[HSE06 hybrid DFT] B2O6PtSr (space group R-3), Ge at the B position (GeB), 7.14% Ge: total magnetization of the cell = 1 μB, largest local magnetic moment (spin contribution) = 0.198 μB
[GGA-PBEsol] Co3Mn4Rh (space group I4/mmm), neutral Co-site vacancy (VCo) (site 1 of 2), 32-atom cell, from the pure elements: formation energy E_f = 2.1 eV
[GGA-PBEsol] AgBaSb(100) (space group I4_1md), 4.7 Å film: surface energy γ = 0.7 J m-2
[GGA-PBEsol] delafossite ScAgO2 (space group R-3m): enthalpy of formation = -2.3 eV atom⁻¹